HSE06 on r2SCAN geometries gives an O atom (bonded to 2 In and 1 Ga; 3.07 Å from the defect) at an O vacancy holding one H (charge -1; as H on metal; the missing O was bonded to 2 In and 1 Zn; nearest metals In at 1.9 Å, Zn at 2.2 Å, In at 2.2 Å, Ga at 3.3 Å and Ga at 3.6 Å) in amorphous InGaZnO4 (a-InGaZnO4) (remark: such values missed their lab check; a learned potential made the glass; it may ionize in a larger cell; metals trap two of the electrons, and in HSE06 such forms are almost never as stable as charge +1; includes a lasting rearrangement of the glass) a quadrupole coupling C_Q of ¹⁷O of 5.33 MHz.